First-principles data

Crystal & Space group & System & Theory & Remark & Result & experiment \\
\hline
indium monoantimonide (InSb) & C2/m, monoclinic & - & HSE06 & - & density of states within about 0.2 eV of the Fermi energy 0.452 states/eV per atom; average Fermi velocity 12.82 10⁵ m/s & - \\
FeZn₅ & Cmmm, orthorhombic & on the lattice of FeNi5 & PBEsol & - & density of states within about 0.2 eV of the Fermi energy 0.370 states/eV per atom; spin polarization near E_F -26.84 %; largest on-site spin moment 1.422 μ_B & - \\
Hf₂Zn₃Al₃ & Pmmm, orthorhombic & - & LDA & - & density of states within about 0.2 eV of the Fermi energy 0.273 states/eV per atom & - \\
ferrous telluride (FeTe) & P6₃/mmc, hexagonal & - & rSCAN & - & density of states within about 0.2 eV of the Fermi energy 0.846 states/eV per atom; average Fermi velocity 3.614 10⁵ m/s; spin polarization near E_F -41.70 %; largest on-site spin moment 2.812 μ_B & FeTe (P4/nmm): ordered moment = 2 μB (for Fe, approximate, slightly off-stoichiometric) \\
Mg₂HfAl & P4/mmm, tetragonal & on the lattice of Mg2HfIn & LDA & - & density of states within about 0.2 eV of the Fermi energy 0.468 states/eV per atom; average Fermi velocity 4.984 10⁵ m/s & - \\
LaSn & Cmcm & - & SCAN+rVV10 & - & density of states within about 0.2 eV of the Fermi energy 0.737 states/eV per atom; average Fermi velocity 3.625 10⁵ m/s & - \\
AlSbSiS & P3m1 & on the lattice of AlAsSiS & r2SCAN+D3(BJ) & - & density of states within about 0.2 eV of the Fermi energy 0.106 states/eV per atom & - \\
Sb₄GaAs₅ & I4̄, tetragonal & on the lattice of In4GaAs5 & MGGAC & - & density of states within about 0.2 eV of the Fermi energy 0.411 states/eV per atom & - \\
Fe9Ge & C2/m & +2.4% uniaxial strain along [001] & PBEsol & doubtful & density of states within about 0.2 eV of the Fermi energy 0.807 states/eV per atom & - \\
La₂BiAs & P4/mmm, tetragonal & at 0.5 GPa & r2SCAN & - & density of states within about 0.2 eV of the Fermi energy 0.057 states/eV per atom & - \\
zirconium monosulfide (ZrS) & P4/nmm, tetragonal & -2% uniaxial strain along [100] & vdW-DF3-opt1 & - & density of states within about 0.2 eV of the Fermi energy 0.670 states/eV per atom; average Fermi velocity 4.783 10⁵ m/s; E_strain 1.948 meV/atom; uniaxial tensile stress (negative in compression) -1.727 GPa & - \\
Ru₂Ir₃Co & Amm2, orthorhombic & +2% uniaxial strain along [100] & LDA & - & density of states within about 0.2 eV of the Fermi energy 1.134 states/eV per atom; spin polarization near E_F 1.51 %; largest on-site spin moment 0.630 μ_B & - \\
VNi & P4/mmm, tetragonal & -1% uniaxial strain along [001] & r2SCAN & - & density of states within about 0.2 eV of the Fermi energy 0.910 states/eV per atom; average Fermi velocity 3.759 10⁵ m/s; E_strain 1.133 meV/atom; uniaxial tensile stress (negative in compression) -2.746 GPa & - \\
Hf4FeIr3 & I4/mmm & - & WC & - & density of states within about 0.2 eV of the Fermi energy 0.708 states/eV per atom; spin polarization near E_F 8.16 %; largest on-site spin moment 1.404 μ_B & - \\
La2Sc4As2S & Cm & - & LDA & - & density of states within about 0.2 eV of the Fermi energy 0.997 states/eV per atom & - \\
Fe₅PtPd₃Ni & P4mm, tetragonal & -1% biaxial strain in the (100) plane & PBEsol & - & density of states within about 0.2 eV of the Fermi energy 0.703 states/eV per atom; spin polarization near E_F -55.31 %; largest on-site spin moment 2.850 μ_B; E_strain 3.577 meV/atom; average in-plane normal stress (+ tensile, − compressive) -4.434 GPa & - \\
Pd₅Au & P4/mmm, tetragonal & - & HSE03 & - & density of states within about 0.2 eV of the Fermi energy 1.179 states/eV per atom & - \\
Cr₃Fe₅ & Cmmm, orthorhombic & - & PBEsol & doubtful & density of states within about 0.2 eV of the Fermi energy 1.089 states/eV per atom; spin polarization near E_F -18.94 %; largest on-site spin moment 0.959 μ_B & - \\
WTi₂Mo₂C₅ & R3m, rhombohedral & - & GAM & - & density of states within about 0.2 eV of the Fermi energy 0.489 states/eV per atom & - \\
Au₄Ge & I4/m, tetragonal & on the lattice of Au4Sn & r2SCAN+SOC & - & density of states within about 0.2 eV of the Fermi energy 0.349 states/eV per atom & - \\
In₂Al₃N₄P & I4̄m2, tetragonal & on the lattice of Ga2Al3N4P & LDA & - & density of states within about 0.2 eV of the Fermi energy 0.053 states/eV per atom & - \\
Ti₃C₂ & P3̄m1, trigonal & - & r2SCAN & - & density of states within about 0.2 eV of the Fermi energy 0.645 states/eV per atom; modulus of rigidity (Hill average) 61.08 GPa; modulus of elasticity (Hill average) 163.0 GPa; elastic stiffness constant C11 371.0 GPa; elastic stiffness constant C12 112.8 GPa; elastic stiffness constant C13 69.88 GPa & - \\
Pd₃Ag₂Sn & Cmmm, orthorhombic & - & optB88-vdW & - & density of states within about 0.2 eV of the Fermi energy 0.286 states/eV per atom & - \\
Mo₂As₃ & C2/m, monoclinic & - & r2SCAN+SOC & - & density of states within about 0.2 eV of the Fermi energy 0.379 states/eV per atom & - \\